First-principles data

Compound & System & Method & Remark & Ground-state partial charge on Si from Bader analysis [e] & Final-state partial charge on Si from Bader analysis, including the charge of the core hole [e] & Adsorbate Bader electron gain in the core-hole state (overstates charge transfer) \\
\hline
low-cristobalite SiO$_{2}$ (101) facet carrying trimethylsilyloxy groups at 2.4/nm² and OH at 2.4/nm² & Si atom (in F3Si; bonded to 3 F, and to C of the surface) of reacted SiF4 (split into CH3F3Si (with CH3 from the slab, with no bond to the surface) and F (on Si)), adsorption density 0.61 nm⁻² & r²SCAN on r²SCAN+rVV10 geometries & one of several forms of this termination; other products may be lower & 3.12 & 3.00 & 0.73 \\